Computed values

hydroxylated monoclinic HfO$_{2}$ (-111) facet with 2.3 terminal OH and 2.3 μ-OH groups per nm², surface Hf atom (bonded to 6 O and H; 1.6 Å below the adsorbate-free surface's top heavy atom; one of 2 alike) beside intact adsorbed BH3, coverage 0.76 per nm² by r2SCAN+rVV10 -> shortest Hf–O bond length 2.01 angstrom, Hf-O bond length (max) 2.31 angstrom, r(Hf-H) 2.23 angstrom